Simulation summary

monoclinic HfO$_{2}$ (P2$_{1}$/c), Hf interstitial, charge -1, spin 1/2, about C1 symmetry, nucleus: Hf with 7 O at 2.12 to 2.28 Å and 1 Hf at 2.65 Å, 2.65 Å from the atom with the most spin
functional: HSE
remark: hardly checked against measurements for such a metal; the orbital term is left out, and may be large; the isotropic part lacks core polarization
¹⁷⁷Hf isotropic hyperfine parameter a$_{iso}$: 69.8 MHz
dipolar ¹⁷⁷Hf hyperfine coupling constant T (A∥ = a$_{iso}$ + 2T): 11.2 MHz

HfZrO$_{4}$ (Pc), La-for-Hf substitution, polar orthorhombic phase, Hf and Zr in alternate (001) planes, charge +1, spin 1, about C1 symmetry, nucleus: Hf with 7 O at 2.01 to 2.24 Å, 2.2 Å from the atom with the most spin
functional: DD-PBE0 on HSE06 geometries
remark: a lower, rearranged state exists; the defect's images may have set the spin's place; the isotropic part lacks core polarization
¹⁷⁷Hf isotropic hyperfine parameter a$_{iso}$: -10.9 MHz
dipolar ¹⁷⁷Hf hyperfine coupling constant T (A∥ = a$_{iso}$ + 2T): -0.37 MHz